Compound  Symmetry  Case  Theory  Remark  Result
Sc8FeCu2  C2/m  (110) surface, 4.5 Å film  MACE-MPA-0 (machine-learned potential)  -  surface energy 1.1 J m-2
RhPt3  Pm-3m  (111) surface, 6.7 Å film  DFT-LDA  doubtful: it includes the strain energy of another functional's geometry  surface energy 2.3 J m-2
CuZnBi  Cmcm  sheet, 1 layer  PBEsol+D3(BJ)  -  density of states N(E) averaged over approximately E_F ± 0.2 eV 0.252 states/eV per atom
YPdAu4  R3m, no. 160  -  DFT (PBEsol)  -  density of states N(E) averaged over approximately E_F ± 0.4 eV 0.425 states/eV per atom
Ac2SnAt2  -  As_Sn center in a sheet, substituted fraction x = 1/7  r2SCAN meta-GGA  -  calculated highest occupied to lowest unoccupied eigenvalue gap 0.000 eV
Fr2AgInCl6  Fm-3m  neutral Fr vacancy, 40-atom cell  HSE06 hybrid DFT  doubtful  total spin magnetic moment of the cell 1 μB
BaMg2Bi2  I4/mmm, no. 139  -  HSE06 hybrid DFT  -  calculated minimum vertical band gap 0.862 eV
Y4SnN2S  P-6m2  -  SOGGA  -  density of states N(E) averaged over approximately E_F ± 0.4 eV 0.329 states/eV per atom
CaCuBi(10-10) surface  P-62m, no. 189  slab thickness = 6.2 Å  r2SCAN+D3(BJ)-ATM  doubtful  WF 2.7 eV
Sn2O3  R-3, no. 148  atomically thin sheet, 1 ML  sX-LDA  -  calculated bandgap 3.6 eV
CsRbFeH4  I-4m2, no. 119  -  r2SCAN meta-GGA  -  density of states N(E) averaged over approximately E_F ± 0.4 eV 0.515 states/eV per atom; spin polarization ratio near the Fermi energy -94.69 %; maximum spin magnetic moment on a single atom 2.116 μB; mixing enthalpy with respect to I4/mmm Cs2FeH4 and I4/mmm Rb2FeH4 6.814 meV per atom
Rb2NaRhBr6  -  (10-10) film, about 13 Å thick (on the ordered crystal's own axes)  HSE06 hybrid DFT  -  calculated minimum vertical band gap 3.211 eV
TaAl(11-20) surface  P6_3/mmc, no. 194  slab thickness = 8.7 Å  r2SCAN meta-GGA  -  WF 3.7 eV
HfTi2VO8  Immm  (010) surface, 9.8 Å film  HISS  -  maximum spin magnetic moment on a single atom 1.636 μB
ScOBr  Pmmn  sheet, 1 layer  rVV10  -  E_vac − E_CBM 4.1 eV
Lu2ScAlO6  R3  Pb substituting for Sc, 1 in 4  BEEF-vdW  -  total spin magnetic moment of the cell 0.996 μB; maximum spin magnetic moment on a single atom 0.239 μB